Calculated properties

compound; symmetry; system; functional; computed band gap [eV]
ordered Sc0.5In0.5N; I4_1/amd; under 2.5 GPa pressure; mBJ; 2.36